Simulation summary

We ran PET-OMAD-S (machine-learned potential) on cubic tricesium antimonide (+1.6% biaxial strain in the (110) plane) and found that its min. optical phonon freq. at Γ (imag. as negative) is 24.67 1/cm.
When Heusler TiCo2Sn (Fm-3m) (at 1.5 GPa) is calculated with DFT (PBE) (remark: doubtful), the DOS near E_F (about ±0.2 eV) is 0.305 states/eV per atom.
When ordered MoS0.25Se1.75 (P3m1, no. 156) (-0.8% biaxial strain in the (0001) plane) is calculated with DFT (PBEsol), the theoretical lowest direct bandgap is 1.094 eV.
We ran GW (G0W0@PBE) on InBN2 (P3m1, no. 156) and found that its theoretical E_g is 1.4 eV.
We ran DFT-LDA on GaAlNP (P3m1, no. 156) (+1.6% biaxial strain in the (0001) plane) (remark: without LO-TO splitting) and found that its highest optical phonon frequency at Γ is 704 1/cm.
When W2Nb2Se7Te (Pm) is calculated with r2SCAN+D3(BJ), the lattice parameter a is 5.904 Å, the lattice constant b is 3.408 Å, the unit-cell parameter c is 13.04 Å, the theoretical density is 7.807 g/cm3, the average nearest-neighbour interatomic distance is 2.559 Å and the conventional unit-cell parameter β is 90.14 °.
When rutile germanium(IV) oxide (P4_2/mnm, no. 136) (started as Pnnm) is calculated with PBE+D3(BJ), the theoretical density is 6.037 g/cm3, the average nearest-neighbour interatomic distance is 1.895 Å, the lattice parameter a is 4.455 Å, the unit-cell parameter c is 2.900 Å and the min. NN distance for Ge is 1.895 Å. When GeO2 (P42/mnm) is measured, the density is 6.239 g/cm³ (tetragonal, 298 K) and a = 4.39, c = 2.86 Å (rutile).
We ran r2SCAN meta-GGA on Sr4V6O13 (I-43m, no. 217) and found that its largest atomic spin magnetic moment is 1.880 μB.
We ran PET-MAD-S 1.6 (machine-learned potential) on ordered Sn2.5Ge0.5C2 (Imm2, no. 44) and found that its heat of formation is 0.7 eV per atom.
When Ga3Al4P4As3 (R3m, no. 160) is calculated with DFT (PBE), the theoretical density is 3.589 g/cm3, the average nearest-neighbour interatomic distance is 2.406 Å, the lattice parameter a is 3.962 Å, the unit-cell parameter c is 67.98 Å and the average Ga-site bond length (4 nearest neighbors) is 2.428 Å.
We ran PBE0@PBE on A-type yttrium sesquioxide (P-3m1, no. 164) and found that its theoretical lowest direct bandgap is 7.077 eV. Measurements on Y2O3 (Ia-3) find a band gap of 5.6 eV (approximate value).
We ran GLLB-SC on cubic perovskite lead metastannate and found that its electron effective mass is 0.30 m_e.
When HfTi3Se5O3 (Pmm2, no. 25) (on the lattice of HfTa3Se5O3) is calculated with r2SCAN meta-GGA, the DOS near E_F (about ±0.4 eV) is 0.239 states/eV per atom.
We ran WC on Ti3VSi4 (Pmmm, no. 47) (+3% biaxial strain in the (010) plane, other dimensions held) (remark: doubtful: the average over energy may be far from the value at the Fermi level itself, and can even change the other way) and found that its DOS near E_F (about ±0.2 eV) is 0.708 states/eV per atom.
When LaAl2BO6 (R32) is calculated with vdW-DF-C09 (remark: doubtful: it includes the strain energy of another functional's geometry), the heat of formation is -2.8 eV per atom.
When NbPtSi (F-43m, no. 216) is calculated with r2SCAN meta-GGA, the DOS near E_F (about ±0.2 eV) is 1.301 states/eV per atom and the Fermi-surface average of v_F is 2.345 10⁵ m/s.